{"formula": "H4MnO2Br2", "sg": "C2/m", "case": "+3% uniaxial strain along [010]", "xc": "r2SCAN+rVV10", "remark": "not the ground state", "net magnetic moment [μB/atom]": 0.56}
{"formula": "NiCu4Zn5", "sg": "P4/mmm", "case": "+0.8% biaxial strain in the (001) plane", "xc": "DFT-PBE", "volume [Å³/atom]": 13.0}
{"formula": "Ag₂TaNbO₆", "sg": "R3, rhombohedral", "xc": "PW91", "remark": "doubtful: it includes the strain energy of another functional's geometry", "formation energy [eV/atom]": -2.11}
{"formula": "ordered Zr₀.₂₅Hf₀.₇₅Si₂", "sg": "C222, orthorhombic", "xc": "DFT-PBE", "density of states within about 0.4 eV of the Fermi level [states/eV per atom]": 0.314}
{"formula": "AlBN₂", "sg": "P-6m2, hexagonal", "xc": "PW91", "remark": "doubtful", "hole mass (harmonic mean over directions) [m_e]": 1.912}
{"formula": "Al₃AsSb₂", "sg": "Cm, monoclinic", "xc": "DFT-PBEsol", "formation energy [eV/atom]": -0.19}
{"formula": "VS2", "sg": "P-3m1", "xc": "DFT-PBE", "density of states within about 0.2 eV of the Fermi level [states/eV per atom]": 0.688, "mean Fermi velocity [10⁵ m/s]": 3.383}
{"formula": "ordered PbS₀.₂₅Se₀.₇₅", "sg": "R-3m, rhombohedral", "xc": "mBJ", "calculated smallest direct gap [eV]": 0.875}
{"formula": "SnSi₂", "sg": "Imm2, orthorhombic", "case": "in the GeSi₂ lattice", "xc": "DFT-PBEsol", "remark": "without LO-TO splitting", "highest zone-center phonon frequency [cm-1]": 563}
{"formula": "Fe₃Co₂Pt", "sg": "P-3m1, trigonal", "xc": "MACE-MPA-0 (machine-learned potential)", "lowest optical phonon at the zone centre (negative if imaginary) [cm⁻¹]": 118.7}
{"formula": "Mn₉CrV₂O₁₆", "sg": "C2/m, monoclinic", "xc": "PBE+U", "lattice constant a [Å]": 19.93, "lattice constant b [Å]": 6.349, "lattice constant c [Å]": 5.417, "β of the conventional cell [°]": 101.3}
{"formula": "ordered In₀.₇₅Ga₀.₂₅N", "sg": "P3m1, trigonal", "xc": "SevenNet-0 (machine-learned potential)", "remark": "without LO-TO splitting", "highest zone-center phonon frequency [cm-1]": 581}